DFT results

Compound; Symmetry; System; Method; Remark; DOS near EF (about ±0.4 eV) [states/eV per atom]
NaCl-type lutetium bismuthide; -; point defect Si_Bi, doped with 25% silicon; LDA+SOC; -; 0.373
tetragonal Bi₃La₇N₂; #139; neutral point defect V_Bi (12-fold site), 24 atoms/cell; HISS; -; 0.686
trigonal In₈N₅As₃; #156; -; OFR2; -; 0.098
monoclinic MoTa₂Zr₂C₅; #8; point defect Nb_Ta (site 1 of 2), 1-in-6 replacement; HSE06; -; 0.231
monoclinic Pt₄Zr₃Si₄; #12; point defect Al_Si (next to 6 Pt and 3 Zr), 1-in-12 replacement; SOGGA; -; 0.351
trigonal GeSi₃C₃Sn; #156; point defect P_Si (site 2 of 6), doped with 16.7% phosphorus; LDA; -; 0.155
Nb2Pt3S8Se2; P-3m1; Bi substituting for Se, 1 in 6; OFR2; -; 0.350
tetragonal In₃WTi₄; #123; neutral point defect In_W, 32 atoms/cell; PBEsol; -; 0.780
TiRhAl5; P4/mmm; -; PBEsol; -; 0.403
orthorhombic V₃C₂; #63; point defect Fe_V (4-fold site), 1-in-18 replacement; r2SCAN; -; 0.561
tetragonal GaZr₄Si; #97; point defect Li_Ga, 1-in-4 replacement; PBEsol; -; 0.902
NiAs-type scandium monotelluride; -; -; PBEsol; -; 0.797
RhZn2Ga; P4/mmm; Cu substituting for Rh, 1 in 8; r²SCAN+SOC; -; 0.335
monoclinic Al₂In₂N₃Sb; #6; neutral point defect In_Al (site 4 of 4), 32 atoms/cell; PBEsol; -; 0.147
tetragonal Cu₂BaP₂; #129; neutral point defect V_P (4-fold site), 30 atoms/cell; r²SCAN+SOC; doubtful: the average over energy may be far from the value at the Fermi level itself, and can even change the other way; 0.352
trigonal Nb₁₀Ge₇; #162; -; LDA; -; 0.542